{"formula": "ZnO (wurtzite), Cd content 8.33% of cation sites", "case": "(0001) film, +3% biaxial strain, Zn44Cd4O48 SQS cell, homogeneous polarization switching via the h-BN-like structure", "xc": "r²SCAN+rVV10", "volume per cation site at the transition state [Å3]": 22.66, "c/a ratio at the transition state": 1.387, "calculated band-gap energy (at the transition state) [eV]": 1.28}
{"formula": "amorphous In-Ga-Zn oxide (In:Ga:Zn = 2:3:1)", "case": "O atom (bonded to 4 In; 2.98 Å from the defect) at an O vacancy (charge +2; the missing O was bonded to 1 In and 2 Ga; nearest metals Ga at 2.0 Å, In at 2.0 Å, Ga at 3.0 Å, Ga at 3.1 Å and Ga at 3.5 Å)", "xc": "HSE06 on r²SCAN geometries", "remark": "such values missed their lab check; a learned potential made the glass; the sign means little, as η is near 1", "nuclear quadrupole coupling constant C_Q of ¹⁷O [MHz]": 2.94}
{"formula": "Si", "sg": "Fd-3m", "case": "Hf_Si at the perfect screw dislocation, Burgers vector 1/2⟨110⟩, line along ⟨110⟩, core structure: glide set, reconstructed with a double period, one defect per 15.4 Å of line", "xc": "HSE06 on r²SCAN geometries", "remark": "the same calculation in r2SCAN missed its lab check", "defect–dislocation interaction energy at defect charge q = 0, with attraction counted as positive [eV]": 1.72}
{"formula": "an extra Sb atom in amorphous Ti42C17N41", "case": "relaxed from the largest voids, mean over sites", "xc": "PBEsol on r²SCAN geometries", "remark": "the same calculation in r2SCAN missed its lab check; a learned potential made the glass; an estimate, as the glass settled further at some sites; some hops end in hardly any well; single hops understate the barrier to diffusion", "solution energy at the transition state of the lowest-barrier hop (bulk Sb reference) [eV]": 2.88}
{"formula": "TiO2 with an amorphous structure", "case": "reaction Ti-O + CH3OH → Ti-OCH3 + H-O of one molecule with one Ti-O bond, for one 1.93 Å Ti–O bond selected for low product energy, attacked Ti coordinated by 5 O, leaving O by 2 Ti, Ti–O–Ti angle 155°", "xc": "rev-vdW-DF2 on r²SCAN+rVV10 geometries", "remark": "not checked against measurements; a learned potential made the glass; other bonds change too; the search is unsure in glasses with a metal; includes a lasting rearrangement of the glass", "pre-reactive complex energy relative to the separated reactants (free molecule and empty glass) [eV]": -0.07}
{"formula": "F on O's site in amorphous In-Zn oxide (In:Zn = 5:1)", "case": "at an O site originally bonded to Zn at 1.86 Å, Zn at 1.98 Å, In at 2.04 Å", "xc": "DD-PBE0", "remark": "a learned potential made the glass; not checked against measurements; one site in one model", "Fermi level, counted upwards from the conduction band minimum, at which the ion takes two electrons and parts into a neutral O vacancy and a distant ion (charge +1) [eV]": 0.12}
{"formula": "Zn-doped BAs (F-43m, 3.12% of B sites substituted, 1.1×10²¹ cm⁻³)", "case": "periodically repeated neutral dopants, lattice constants fixed at the undoped r2SCAN values, no SOC", "xc": "LAK on r²SCAN geometries", "remark": "not checked against measurements", "doping shift ΔEv of the lowest-energy component of the split VB edge [eV]": -0.982, "SW of the lowest VBM sublevel [%]": 14, "shift caused by doping in the second lowest of the levels split from the top of the valence band [eV]": 0.270, "Bloch spectral weight of the second level of the split VBM in order of increasing energy [%]": 83}
{"formula": "beta-Ga2O3", "sg": "C2/m", "case": "Ni on Ga's site, octahedral Ga site, charge +1, no free-carrier scattering, 1e20 defects/cm³, averaged over directions", "xc": "PBEsol (partly with r²SCAN force constants) + T-matrix and Boltzmann transport", "remark": "the same calculation in r2SCAN missed its lab check on dopants that give free carriers; the defect's scattering is probably a little low; the change in the bonds probably reaches beyond the atoms calculated; probably a little high, from the phonon mesh", "relative decrease in lattice thermal conductivity κL at 300 K [%]": 6.7, "excess thermal resistivity at 300 K [m K/kW]": 4.2}
{"formula": "pristine Ir(111)", "case": "band of the rock of CH3 bonded to C (mixed with the wag of CH2 bonded to C and Zn; the 2nd highest in wavenumber of 3 such; one mode per cell) at the reacting site before the step ZnEt* → Zn* + Et* (earlier: ZnEt2 dissociates at its bond to Et), cell area 1.0 nm²", "xc": "rev-vdW-DF2", "remark": "not checked against measurements", "surface-normal component of the infrared intensity per cell [km/mol]": 50}
{"formula": "Hf/N-terminated HfN(100) with adsorbed CH3C(CH2)CH2", "xc": "rev-vdW-DF2", "remark": "this method missed its lab check", "formation energy relative to CH4(g) and H2(g) [eV]": 2.07}
{"formula": "reaction Mo((CH3)3CNH2)((CH3)3CN)(NH)* → Mo((CH3)3CN)(NH)* + (CH3)3CNH2* on Mo/N-terminated β-Mo2N(001)", "xc": "harmonic transition-state theory on optB88-vdW//rev-vdW-DF2", "remark": "the same calculation in rev-vdW-DF2 missed its lab check on barriers", "log10 kf(200 °C) in s⁻¹": 9.9, "log10 kf(300 °C) in s⁻¹": 10.7, "log10 kf(400 °C) in s⁻¹": 11.3}
{"formula": "amorphous oxide with a metal composition of In:Ga:Zn = 3:2:1", "case": "In atom (bonded to 5 O at 2.05 to 2.20 Å), quenched sample no. 5, free of defects", "xc": "r²SCAN with semicore states", "remark": "such values missed their lab check, which had only other elements; a learned potential made the glass", "¹¹⁵In NQCC (C_Q) [MHz]": 322}
{"formula": "sublimation 1/2 Fe2(iPr-amd)4(s) → FeC16H34N4(g)", "case": "C2/c molecular crystal with 2 formula units in the primitive unit cell", "xc": "rev-vdW-DF2", "remark": "this method missed its lab check on differences between like compounds; this functional's sublimation energies depend on the pseudopotentials", "vibrationless sublimation energy Δ_subE at 0 K [kJ/mol]": 136.7, "sublimation enthalpy at 298 K from the static energy with a −2RT correction [kJ/mol]": 131.7}
{"formula": "AlN", "case": "Zn_Al–Zr_Al, charge -1, spin 1/2, about Cs symmetry, nucleus: Al with 4 N at 1.86 to 1.91 Å, 3.32 Å from the atom with the most spin, mean of 2 alike", "xc": "HSE06 hybrid DFT", "remark": "the isotropic part lacks core polarization", "²⁷Al Fermi contact coupling A_iso [MHz]": 11.6, "axial part b of the aluminum-27 hyperfine interaction (A∥ = A_iso + 2b) [MHz]": 1.17}
{"formula": "single Ni atom adsorbed on free-standing puckered SnSe monolayer", "xc": "HSE06 hybrid DFT", "remark": "the same atoms are lower as another defect; an unsure charge correction; such values missed their lab check", "charge-state transition level (+/2+) referenced to the VBM [eV]": -0.09, "charge-state transition level (+/2+) under the CBM [eV]": 1.69, "charge-state transition energy E(+2/+1) on the absolute vacuum scale [eV]": -4.87}
{"formula": "gaseous ZnMe(NCO)", "case": "name: (isocyanato)(methyl)zinc", "xc": "binary-encounter-Bethe (BEB) theory on G0W0 levels//ωB97X-D3(BJ)", "remark": "not checked against measurements", "electron energy at the peak of the ionisation cross section [eV]": 90}
{"formula": "otherwise unpassivated Ge(001)-(2×1)", "case": "reaction SiH2Cl* → SiHCl* + H* (decomposition of an adsorbed fragment; the group's H moves to a surface Ge atom that is two bonds from its site, and its Si atom bonds to a surface Ge atom that is two bonds from its site) at the two atoms of one dimer (Ge-SiH2Cl and Sn-Cl), 2.56 nm² surface cell", "xc": "rev-vdW-DF2//r²SCAN+rVV10", "remark": "not checked against measurements; the reference surface relaxed to a lower form", "ΔE_rxn, product at the best site found [eV]": 0.03}
{"formula": "dissociation of adsorbed Si3H8 into adsorbed SiH3SiH2 and SiH3 on the Si-terminated (112) surface of tetragonal WSi2 carrying 8.0 Cl atoms per nm²", "case": "surface cell area 1.24 nm²", "xc": "harmonic transition-state theory on r²SCAN+rVV10//rev-vdW-DF2", "remark": "the same calculation in rev-vdW-DF2 missed its lab check on clean surfaces' barriers; the surface itself rearranges; the layer rearranges into a lower form than its reference; the layer has a lower arrangement that the search missed; counts from the reactant's rearranged layer; the top may be too high, as its layer is in a higher form than the reactant's; may include a further rebuilding of the surface", "log10 kf(200 °C) in s⁻¹": -12.1, "log10 kf(300 °C) in s⁻¹": -8.1, "log10 kf(400 °C) in s⁻¹": -5.4}
{"formula": "aqueous deprotonation reaction [Sn(CH3N5)(OH)(H2O)2]⁺ → [Sn(CH2N5)(OH)(H2O)2] + H⁺", "case": "ligand, in any protonation state: 5-aminotetrazolate", "xc": "DLPNO-CCSD(T)/CBS//B3LYP-D4 plus ωB97M-V/SMD solvation with no outer waters and a literature proton hydration energy", "remark": "the same calculation in ωB97M-V/SMD missed its lab check; the method's mean absolute error on like measurements is 4.4 log units", "acidity constant pK_a at 25 °C": 4.5}
{"formula": "α-SnO", "sg": "P4/nmm", "case": "N on O's site next to a vacancy of O, charge -1, atom: O with 4 Sn at 2.17 to 2.32 Å and 1 N at 2.78 Å, 2.8 Å from the defect", "xc": "r²SCAN ΔSCF", "remark": "such values missed their lab check", "O 1s binding energy shift with respect to the pristine bulk [eV]": -0.32, "initial-state contribution to the O 1s core-level shift relative to the perfect crystal [eV]": -0.29, "screening contribution to the O 1s binding-energy shift with respect to the pristine crystal [eV]": -0.03}
{"formula": "clean titanium (0001) surface", "case": "ordered monolayer of the amine C6H7N (R-NH2 → RNH2*, R = phenyl), 3.37 molecules/nm², 1 per cell", "xc": "rev-vdW-DF2", "remark": "r2SCAN+rVV10's magnetism here may be an artefact; a ring has leant over, and binds through its carbons; without spin, though the layer may be magnetic", "mean molecule–substrate bond count [per molecule]": 18, "bond length ⟨r(C_mol–Ti_surf)⟩ [Å]": 2.39}
{"formula": "amorphous oxide with a metal composition of In:Ga:Zn = 10:1:1", "case": "O atom (neighbours In at 2.07 Å (which has 4 O), In at 2.14 Å (5 O), In at 2.17 Å (5 O); 2.42 Å from the defect) at an O vacancy (charge 0; the missing O was bonded to 4 In; nearest metals In at 1.8 Å, In at 2.0 Å, In at 2.4 Å, In at 2.7 Å and In at 3.9 Å)", "xc": "r²SCAN ΔSCF", "remark": "not checked against measurements; a learned potential made the glass", "core-electron binding energy shift ΔCEBE of O 1s from the O mean in the defect-free film [eV]": 0.08}
{"formula": "metathesis reaction ScBr3 + SiF4 → ScBr2F + SiBrF3 in the gas phase", "xc": "PW6B95-D3(BJ)//ωB97X-D3(BJ)", "remark": "not checked against measurements", "298 K reaction enthalpy [kJ/mol]": 47.1}
{"formula": "vacuum-separated HfO2 (001) slab containing 6 cation planes and constructed from the antipolar orthorhombic structure (space group Pbca)", "case": "indexed in a 10.0 × 5.2 × 5.0 Å basis, double-sided H2O adsorption, 2 per side per 52 Å² cell", "xc": "LDA on r²SCAN+rVV10 geometries", "remark": "the same calculation in r2SCAN+rVV10 missed its lab check; the bare film is only metastable", "energy of adsorption on the initially bare film, per H2O (negative when energetically favoured) [eV]": -1.989}
{"formula": "surface reaction AlCl3F* → AlCl3* + F* on aluminum-terminated D023-ZrAl3(110)", "xc": "harmonic transition-state theory on rev-vdW-DF2", "remark": "this method missed its lab check on barriers", "log10 kf(200 °C) in s⁻¹": 11.3, "log10 kf(300 °C) in s⁻¹": 11.6, "log10 kf(400 °C) in s⁻¹": 11.8, "log10 of the site-normalized backward rate constant in s⁻¹ at unit coverages, 300 °C": 9.3}
{"formula": "amorphous oxide with a metal composition of In:Ga:Zn = 2:1:1", "case": "In atom (bonded to 5 O; 3.11 Å from the defect) at an O vacancy holding two H (charge 0; as two H on metals; the missing O was bonded to 3 In; nearest metals In at 1.9 Å, In at 2.1 Å, In at 2.3 Å, In at 3.1 Å and Ga at 3.4 Å)", "xc": "HSE06 on r²SCAN geometries", "remark": "such values missed their lab check, which had only other elements; a learned potential made the glass", "¹¹⁵In NQCC (C_Q) [MHz]": 86}
{"formula": "gaseous NbCl5(PMe3)", "case": "name: pentachloro(trimethylphosphine)niobium", "xc": "binary-encounter-Bethe (BEB) theory on Hartree-Fock orbitals with an ωB97M-V threshold", "remark": "not checked against measurements", "total electron ionization cross section at 10 eV [Å²]": 0.0660, "total electron ionization cross section at 12 eV [Å²]": 0.460, "total electron ionization cross section at 15 eV [Å²]": 3.16, "total electron ionization cross section at 20 eV [Å²]": 10.4, "total electron ionization cross section at 30 eV [Å²]": 20.4, "total electron ionization cross section at 50 eV [Å²]": 28.6}
{"formula": "an As dangling bond (backed by one As, one Ga and one In) near the interface of Al2O3 on As-terminated In0.5Ga0.5As(001)", "case": "1.4 Å into the In0.5Ga0.5As from interface 2, the lower As-terminated (001) face of In0.5Ga0.5As against Al2O3, total charge 0, reaction: among the atoms of As-H + HF, a step that breaks As-H, As-H and Al-F and forms As-F and H-H", "xc": "HSE06 hybrid DFT", "remark": "one path at one site in one model; an end point may not be fully relaxed; the path dips below its end; not checked against measurements", "energy of the final state relative to the initial state [eV]": 2.19}
{"formula": "Sb substituting for Si at the metastable form of the coincidence interface of Si-terminated NiSi2(111) with N-terminated TiN(111)", "case": "1 solute per 0.88 nm², 7:12 surface unit cell match, twist angle 10.9°, TiN strain -2.8% and -2.8%", "xc": "r2SCAN meta-GGA", "remark": "this method missed its lab check; an idealized interface, with no sites tried inside the TiN; the clean interface may be only metastable; the fracture surfaces are metastable; the conductor would break within itself first", "Rice-Wang change in work of separation per solute atom, solute on the TiN fracture surface (negative if embrittling) [eV]": -2.11, "ΔW_sep/A, solute on the TiN fracture surface [J m⁻²]": -0.38}
{"formula": "Nb", "sg": "Im-3m", "case": "cleavage along the (211) plane, cut across the 1.35 Å interlayer gap", "xc": "r2SCAN meta-GGA", "remark": "r2SCAN probably overstates the clean faces' magnetism", "traction at a rigid opening displacement of 0.15 Å [GPa]": 10.1, "traction at a rigid opening displacement of 0.3 Å [GPa]": 18.1, "traction at a rigid opening displacement of 0.45 Å [GPa]": 23.5, "traction at a rigid opening displacement of 0.6 Å [GPa]": 26.5, "traction at a rigid opening displacement of 0.8 Å [GPa]": 27.6, "traction at a rigid opening displacement of 1.05 Å [GPa]": 26.0}
{"formula": "amorphous ternary oxide containing gallium and zinc in a mole ratio of 1 to 2", "case": "Zn atom (bonded to 4 O; 3.36 Å from the defect) at an O vacancy (charge 0; the missing O was bonded to 1 Ga and 2 Zn; nearest metals Zn at 1.6 Å, Zn at 1.6 Å, Ga at 1.6 Å, Zn at 3.3 Å and Zn at 3.4 Å)", "xc": "r2SCAN meta-GGA", "remark": "such values missed their lab check; a learned potential made the glass", "⁶⁷Zn quadrupolar coupling constant C_Q [MHz]": 12.5, "asymmetry parameter of the nuclear quadrupole interaction": 0.59}
{"formula": "hydroxylated monoclinic ZrO2(001), with 7.5 bridging OH per nm²", "case": "C atom (in C7H11HfN; bonded to H, 2 C and Hf; one of 5 alike) of the adsorbed product of the step O-H* + O-Hf(C5H5)(NMe2)2* → (O)2Hf(C5H5)(NMe2)* + HNMe2 (earlier: HfCp(NMe2)3 binds at O-H and loses NMe2 as HNMe2), coverage 0.93 per nm²", "xc": "r²SCAN ΔSCF on r²SCAN+rVV10 geometries", "remark": "not checked against measurements; the product may have lower forms", "shift in carbon 1s binding energy from that of carbon bonded to H, 2 C and Hf in gaseous cyclopentadienyltris(dimethylamido)hafnium [eV]": -0.26, "initial-state part of the C 1s shift (relative to C bonded to H, 2 C and Hf in gaseous HfCp(NMe2)3) [eV]": 0.62, "screening contribution to the C 1s CLS vs. C bonded to H, 2 C and Hf in gas-phase CpHf(NMe2)3 [eV]": -0.88}